DFT results

Formula & Space group & System & Method & Remark & Result & measured \\
\hline
MgInGaO4 & P4_122, no. 91 & - & DFT-r2SCAN & - & high-frequency dielectric constant ε_∞ (r2SCAN) 3.75 & - \\
Zr4In5 & I4/mmm, no. 139 & (301) slab & DFT-r2SCAN & - & work function Φ 4.21 eV & - \\
BaSi6ON8 & Imm2, no. 44 & - & DFT-HSE06 & - & HSE06 BTE mean free path Λ_50 at 50% thermal conductivity accumulation at 300 K 23.2 nm; isotropic average of κ_l at 300 K in the absence of isotopic disorder (HSE06 Boltzmann transport calculation) 15.20 W/(m K); relative weight of the four-phonon channel in the scattering of phonons that carry heat, from HSE06-based Boltzmann transport at 300 K 8.9 % & - \\
ScNi4P3 & P4/mmm & - & DFT-r2SCAN & - & shear elastic modulus 75 GPa; elastic modulus (E) 198 GPa & - \\
chalcopyrite LiInSe2 & I-42d, no. 122 & (211) slab & DFT-r2SCAN & - & γ_surf 0.58 J/m² & - \\
Cd2TeS & P-4m2 & - & r²SCAN+rVV10 & - & conduction-band density of states effective mass 0.12 mₑ; hole DOS mass 1.48 mₑ; minimum energy separation to the next conduction band for states near the CBM 2.34 eV; minimum directional electron effective mass 0.12 mₑ; maximum directional electron effective mass 0.13 mₑ; energy of the lowest opposite-spin conduction state above the conduction band minimum 0.00 eV & - \\
CaO2 & I4/mmm, no. 139 & - & r²SCAN+rVV10 & - & density 3.39 g cm⁻³; decomposition energy (negative if stable) 76 meV/atom; cohesion energy 4.79 eV per atom & density = 3.23 g/cm³ \\
CaHfO3 & Cmcm, no. 63 & - & DFT-HSE06 & - & computed smallest valence-to-conduction band separation at the same k-point 4.88 eV & - \\
Sm3AlS6 & Cmc2_1, no. 36 & - & DFT-r2SCAN & 4f levels left out & computed electronic band gap 2.49 eV & - \\
TlCuTiS3 & P2_1/m, no. 11 & - & r²SCAN+rVV10 & - & magnetization M 0.00 μB/atom & - \\
Sc3Rh4Hg & R-3m, no. 166 & - & DFT-r2SCAN & - & density 9.44 g cm⁻³; decomposition energy (negative if stable) -10 meV/atom; cohesion energy 5.14 eV per atom; electronic density of states at the Fermi level N(E_F) 0.24 per eV per atom & - \\
Hg2CdZnS4 & I-42m & - & DD-r²SCANH with spin-orbit coupling & - & computed electronic band gap 1.57 eV & - \\
Y2GeAs & R-3m, no. 166 & - & r²SCAN+rVV10, from the optical spectrum & - & Drude plasma frequency 4.06 eV & - \\
CaC4O4 & I4/mcm, no. 140 & - & DFT-r2SCAN & - & shear elastic modulus 38 GPa; elastic modulus (E) 98 GPa & - \\
BaSb2 & P21/m & - & DFT-r2SCAN & - & computed electronic band gap 0.00 eV & - \\
Pr2Pt4Al3 & Cmce, no. 64 & (021) slab & DFT-r2SCAN & - & γ_surf 1.37 J/m² & - \\